Crystal & System & Theory & Remark & log10 of the rate constant for desorption in s⁻¹ at 200 °C & log10 of the rate constant for desorption in s⁻¹ at 300 °C & log10 of the rate constant for desorption in s⁻¹ at 400 °C \\
\hline
SiCl2/Ru(0001) & - & detailed balance with unit sticking on rev-vdW-DF2 & this method missed its lab check on binding energies & -17.9 & -11.9 & -7.7 \\
Zn(C2H5)F/Rh(111) & - & detailed balance with unit sticking on r2SCAN+rVV10//rev-vdW-DF2 & the same calculation in rev-vdW-DF2 missed its lab check on binding energies; some starts fell apart, so it may be short-lived; the slab's lower magnetic state isn't used & -1.9 & 1.2 & 3.3 \\
SiH3F adsorbed on Si-terminated t-MoSi2(112) & - & detailed balance with unit sticking on rev-vdW-DF2 & this method missed its lab check on binding energies & 12.2 & 12.6 & 12.8 \\
CH3CCCCH adsorbed on Mo(110) & - & detailed balance with unit sticking on rev-vdW-DF2 & this method missed its lab check on binding energies & -41.1 & -30.6 & -23.3 \\
CH3CCH* on TiSi2(131) (C54 phase, Si/Ti termination, cell with a < b < c) & - & detailed balance with unit sticking on RPBE//rev-vdW-DF2 & the same calculation in rev-vdW-DF2 missed its lab check on binding energies & -2.2 & 1.2 & 3.7 \\
Ir(EtCp)(chd) adsorbed on Ir(111) & chd: 1,3-cyclohexadiene & detailed balance with unit sticking on optB88-vdW//rev-vdW-DF2 & the same calculation in rev-vdW-DF2 missed its lab check on binding energies & 3.9 & 6.4 & 8.2 \\
SiH3F adsorbed on Si-terminated NbSi2(10-12) & - & detailed balance with unit sticking on rev-vdW-DF2 & this method missed its lab check on binding energies; some starts fell apart, so it may be short-lived & 6.4 & 8.2 & 9.4 \\